First-principles data

Hf on Mo's site in MoN [Pnma] (rich limits set by the pure elements or spontaneous vacancies, ignoring other compounds) was studied in optB86b-vdW on r2SCAN geometries (remark: not checked against measurements; the perfect host can distort, which makes this less sure), where its solution energy (Mo-rich, Hf from bulk Hf) equals -2.03 eV and its solution energy (N-rich, Hf from bulk Hf) equals -3.11 eV.